Computed values

At the DFT (r2SCAN) level, a vacancy of As in cubic BAs in F-43m (net spin 0 μB at charge +1 and 1 μB at charge 0) (remark: the same atoms are lower as another defect; such energies were too low in their lab check) shows a vertical luminescence energy for conduction-band electron capture, initial defect charge +1 of 0.82 eV, a vertical electron photoionization energy of the defect in charge state 0 of 0.94 eV, a vertical emission energy for recombination of a valence band hole with the defect in charge state 0 of 0.44 eV and an optical ionization energy (vertical) for hole detrapping from charge +1 of 0.55 eV. According to r2SCAN+rVV10, the reaction SiH4(g) → SiH3* + H* (dissociative adsorption; SiH3 goes to the Ga atom and H to the Sb atom) at two bonded surface atoms (bare Ga and bare Sb) on clean GaSb (110) (1.58 nm² surface cell) has a ΔZPE‡ (transition state minus adsorbed state) of -0.08 eV, a zero-point energy correction to the transition-state energy relative to the separated reactants of -0.05 eV, a ZPE(adsorbed state before reaction) − ZPE(separated reactants) of 0.03 eV and a zero-point energy correction to the reaction energy from the separated reactants to the product of -0.02 eV. According to PBEsol on HSE06 geometries, Ti_Si-C_i in 4H-SiC (4H polytype, charge +1, spin 1/2, on the quasi-cubic site of Si, about Cs symmetry, nucleus: Si with 4 C at 1.78 to 1.86 Å, 2.79 Å from the atom with the most spin) (remark: this charge is never the stable one; the isotropic part lacks core polarization) has a ²⁹Si a_iso of -51.4 MHz and a ²⁹Si dipolar hyperfine coupling T (A∥ = a_iso + 2T) of -10.9 MHz. At the rev-vdW-DF2 level, solid Al(C8H7F3NO2)3 (C8H7F3NO2 has SMILES Cc1nc(C=C([O-])C(F)(F)F)oc1C) (molecular crystal, space group Pbca, 8 formula units per primitive cell) (remark: this method missed its lab check on differences between like compounds; this functional's sublimation energies depend on the pseudopotentials) shows a sublimation energy excluding zero-point and thermal contributions of 157.8 kJ/mol, an estimated sublimation enthalpy ΔH_sub at 298 K (static ΔE_sub − 2RT) of 152.8 kJ/mol, a cohesive energy of the crystal relative to unrelaxed molecules of 163.6 kJ/mol and a single-molecule energy change on optimisation in vacuo from the solid-state geometry of -5.8 kJ/mol. According to HSE06-D3(BJ)//r2SCAN+rVV10, the etch step (*O)3SiF + HF(g) → (*O)2SiF2 + *OH (HF breaking the Si-O back bond) on a-SiO2 with 4.1 F atoms/nm² (at the Si atom initially bonded to one F (1.56 Å) and three O (1.61, 1.62, 1.64 Å), 1.64 Å bond cleaved, 1.45 nm² surface cell) (remark: r2SCAN+rVV10 missed its lab check on barriers; one patch of a glass that a learned potential made; one site of one small amorphous model; the surface is metastable, as it has a lower form) has a reaction barrier measured from the adsorbed initial state of 1.29 eV, a transition-state energy minus the sum of the isolated reactant energies of 1.03 eV, a reverse activation energy of 2.21 eV and an overall energy barrier (largest rise from any state to a later one) of 1.29 eV. At the rev-vdW-DF2 level, the band of the C-C stretch of CH bonded to two C and Co (mixed with the bend of CH bonded to two C and Co; the higher in wavenumber of 2 such; 2 modes per cell) at the reacting site after the step CoCp(CO)2 → Co(C5H5)(CO)* + CO* on uncovered (111) face of iridium (cell area 1.0 nm²) (remark: not checked against measurements; the product may have lower forms) shows an out-of-plane IR intensity per cell of 0.4 km/mol. According to DFT (r2SCAN), an O atom (bonded to 1 In and 2 Ga; 2.61 Å from the defect) at an O vacancy with one H 2.6 Å away (charge -1; as H on metal; the missing O was bonded to 1 In and 2 Ga; the metals nearest to the vacant site are Ga at 1.4 Å, In at 1.9 Å, Ga at 2.1 Å, Zn at 3.1 Å and Ga at 3.4 Å) in amorphous In-Ga-Zn oxide (In:Ga:Zn = 1:4:1) (remark: not checked against measurements; a learned potential made the glass; metals trap two of the electrons, and in HSE06 such forms are almost never as stable as charge +1; without the cell's charged background, about 0.2 eV higher per unit of positive charge; with the core hole its sign may differ) has an initial-state O 1s core-level shift (CLS) from the mean O binding energy in the defect-free film of -0.32 eV and an initial-state O 1s core-level binding energy shift relative to the same atom in the defect-free structure of -0.08 eV. At the harmonic transition-state theory on r2SCAN+rVV10//rev-vdW-DF2 level, SiHCl3(ads) → SiCl3(ads) + H(ads) on Mo3Si(110) (Si termination, N precoverage 11.8 nm⁻²) (surface cell area 1.35 nm²) (remark: the same calculation in rev-vdW-DF2 missed its lab check on clean surfaces' barriers; the surface itself rearranges; the layer rearranges into a lower form than its reference; the layer has a lower arrangement that the search missed; counts from the reactant's rearranged layer; may include a further rebuilding of the surface) shows a log₁₀ of the forward rate constant k_f (s⁻¹) at 200 °C of 6.7, a log₁₀ of the forward rate constant k_f (s⁻¹) at 300 °C of 7.6 and a log₁₀ of the forward rate constant k_f (s⁻¹) at 400 °C of 8.3.